Calculated properties

Formula; Space group; System; Functional; Remark; Result
Cr5Ir; P4/mmm, No. 123; under 4 GPa pressure; r²SCAN; doubtful; "density of states within about 0.2 eV of the Fermi level 0.540 states/eV per atom; spin polarisation near the Fermi level 57.55 %; largest spin moment on one atom 1.938 μB"
PtPd2Al; P4/mmm, No. 123; -; r²SCAN; -; bulk modulus 204 GPa
MnCoB2; Pmc21, No. 26; under 2 GPa pressure; PBEsol; -; "lattice constant a 2.992 Å; lattice constant b 3.946 Å; lattice constant c 5.262 Å; density 7.243 g/cm³; mean distance to the nearest neighbour 1.952 Å; shortest distance from Co to its first shell of neighbours 2.081 Å"
AuSnBi; I4mm, No. 107; -; HSE06; -; computed band gap 0.0 eV